Formula, System, Theory, Remark, Gibbs energy of the reactant complex relative to the separated reactants (25 °C) [kJ/mol], "Gibbs energy of the first transition state relative to the separated reactants (P-F forms and H transfer, 25 °C) [kJ/mol]", "Gibbs energy of the intermediate relative to the separated reactants (adduct, 25 °C) [kJ/mol]", "Gibbs energy of the second transition state relative to the separated reactants (P-O breaks and H transfer, 25 °C) [kJ/mol]", Gibbs energy of the product complex relative to the separated reactants (25 °C) [kJ/mol]
aqueous cleavage of the P-O bond of PO(OH)2-OSi(OH)3 (a cluster model of phosphosilicate glass) by F⁻, "explicit solvation by 3 further H2O, 1 mol dm⁻³ etchant, by an associative mechanism", PBE0-D3(BJ)/SMD//B3LYP-D4, this method missed its lab check, -41.7, 72.7, 58.8, 76.0, -41.0